DFT results

[GGA-PBE] Cl–Si–Si–NH2 dimers at −1% strain: steric and strain contribution to the energy = 0.02 eV per dimer, ionisation energy = 4.68 eV
[r²SCAN] CoAcO3 in Pm-3m, no spin: volume = 12 Å^3/atom
[HSE06+D3] delafossite CuGaO2 in R-3m: E_f = -1.4 eV per atom
[HSE] ⅓ As + ⅓ CN + ⅓ P on Ge(111): ionisation potential = 7.04 eV, electron affinity = 6.29 eV
[r2SCAN+rVV10] ZrVP in Pnma, (100) surface plane: γ_surf = 2.7 J/m^2
[r²SCAN] Tb5Ni2Bi in I4/mcm: volume = 25 Å^3/atom
[rev-vdW-DF2] ditellurium iodide in C2/m: mass density = 5.75 g/cm³; vs experimental value: Te2I (orthorhombic, Pnma): density = 5.88 g/cm³
[r²SCAN] bixbyite-type Zr2ON2 in Ibca: E_f = -2.4 eV per atom
[r2SCAN+rVV10] Pb2OS in P4/nmm: total magnetic moment per atom = 0.0 μB per atom
[PBEsol Born-Oppenheimer dynamics] Sn knock-out event in GaAs at +1.5% lattice strain: threshold displacement energy (TDE) = 9.22 eV
[r2SCAN] 4H-SiC, doped with 10^17.7 cm⁻³ Al, grown at 1400 °C with anion share 0.5: log10 of the hole concentration in cm⁻³ = 17.24, μ − μ_sat = -1.19 eV
[GGA-PBEsol] gallium in copper at +0.4 GPa and 550 °C (remark: positive pressure is hydrostatic tension): binding energy of a vacancy to the solute = 0.124 eV, solute–vacancy exchange migration energy E_m = 0.546 eV
[r²SCAN] Rb2BeGeO4 in I-4: E_f = -2.1 eV per atom
[PBE-D3] (CH3)2BCl (T = 120 °C): reaction energy on oxide = -0.37 eV, log10 selectivity towards oxide = -3.44, log10 of the exposure required for full coverage of the hole, in Pa·s = 1.41
[r²SCAN] Th2Ge in I4/mcm: total magnetic moment per atom = 0.0 μB per atom
[r2SCAN+U] Sr2MnFeO6 in P3m1: volume = 12 Å^3/atom